Compound	Space group	Method	Remark	Result
Ag7In	#225	r2SCAN	-	G-modulus 29.9 GPa; elastic modulus (E) 81.5 GPa; Poisson's ratio 0.36; theoretical density 10.2 g/cm^3; bulk modulus 99.9 GPa; universal anisotropy index (5G_V/GR + KV/KR − 6) 1.4
rhombohedral PrOF	-	HSE06	4f levels left out	theoretical bandgap 5.9 eV
BaAu4In6	#187	r2SCAN	-	ρ × λ (worst axis) 23.3 ×10⁻¹⁶ Ω m²
Sc3Cu2Zn	P-3m1	r2SCAN	-	K0 91 GPa
Y2AuP2O	#12	r2SCAN	elastically unstable	elastic stiffness C11 126 GPa; elastic stiffness C12 56.5 GPa; elastic stiffness C13 48.1 GPa; elastic stiffness C22 215 GPa; elastic stiffness C23 85.2 GPa; elastic stiffness C33 206 GPa
Y3GeO5(OH)3	P21/m	r2SCAN	-	avg. Bader vol. (Y) 12.3 Å3; avg. Bader vol. (Ge) 7.1 Å3; avg. Bader vol. (O) 13.8 Å3; avg. Bader vol. (H) 1.9 Å3
Sc2AlGe2	Immm	r2SCAN	-	Sc 3d PDOS per atom integrated over occupied states 1.9; occupied Sc 3d band center relative to the Fermi level -1.65 eV; Al 3p PDOS per atom integrated over occupied states 2.3; occupied Al 3p band center relative to the Fermi level -3.84 eV; Ge 4s PDOS per atom integrated over occupied states 1.3; occupied Ge 4s band center relative to the Fermi level -8.98 eV
Ag2Ga3	#15	r2SCAN	-	spectral extent of optical hyperbolicity 0.00 eV; absorptive part ε2 of the interband dielectric function averaged from 800 to 2500 nm 67
LaPd2CuGa2	#65	r2SCAN	-	average Bader charge of La 1.55 e; average Bader charge of Pd -0.77 e; average Bader charge of Cu -0.26 e; average Bader charge of Ga 0.13 e
Cs2KAsCl6	#225	r²SCAN+rVV10	-	theoretical bandgap 3.7 eV
MgAl2O4 (magnesium aluminium oxide)	#156	r²SCAN shifted to the HSE06 gap	-	direct absorption edge (α = 1 μm⁻¹) 6.80 eV; theoretical blueshift of the absorption onset from the bandgap 0.12 eV; direct absorption edge (α = 10 μm⁻¹) 7.74 eV; absorption coefficient at 589 nm from direct transitions 0.00 per μm; ideal solar cell efficiency for a 0.5 μm thick absorber with direct absorption only 0.0 %
Mg3TiPt4	#51	r2SCAN	-	interband imaginary permittivity ε″ at 3 eV 13; interband imaginary permittivity ε″ at 5 eV 7.3